Simulation summary

compound, system, theory, remark, 0 K thermochemical threshold energy [eV]
gas-phase dipolar dissociation e⁻ + WF6·THF → WF5·THF⁺ + F⁻ + e⁻, thf: tetrahydrofuran, PBE0-D3(BJ)//ωB97X-D3(BJ), not checked against measurements, 8.06
gas-phase dissociative electron capture by InCl2(CF3COCHCOCF3) yielding CF3COCHCOCF3⁻ and neutral InCl2, hfac: hexafluoroacetylacetonato, PBE0-D3(BJ)//ωB97X-D3(BJ), not checked against measurements, -0.33
gas-phase dissociative ionization e⁻ + As(NMe2)2 → As(NMe2) + NMe2⁺ (rearranged) + 2 e⁻, -, CCSD(T)//ωB97X-D3(BJ), not checked against measurements; a ground state's spin is unsure, 8.12
gas-phase dissociative ionization e⁻ + NbF4(OiPr) → NbF3(OiPr) + F⁺ + 2 e⁻, -, PBE0-D3(BJ)//ωB97X-D3(BJ), not checked against measurements, 22.70
gas-phase dissociative ionization e⁻ + PdMe2(PMe3) → PdMe(PMe3) + CH3⁺ + 2 e⁻, -, r2SCAN-D4//ωB97X-D3(BJ), not checked against measurements, 12.13
gas-phase dissociative electron attachment e⁻ + GeH(OMe)3 → GeH(OMe)2 + OCH3⁻, -, CCSD(T)//ωB97X-D3(BJ), not checked against measurements, 2.52
gas-phase dissociative ionization e⁻ + CrO2(OH)(OtBu) → CrO2(OtBu) + OH⁺ + 2 e⁻, -, ωB97M-V//ωB97X-D3(BJ), not checked against measurements; the double hybrid and the other functionals disagree, 16.18
gas-phase dissociative ionization e⁻ + SiEt4 → SiEt3⁺ + C2H5 + 2 e⁻, -, CCSD(T)//ωB97X-D3(BJ), not checked against measurements, 9.83